At the r2SCAN level, SnGa3Pd4Sr2 (P-4m2) shows a computed band gap with spin-orbit coupling of 0.00 eV.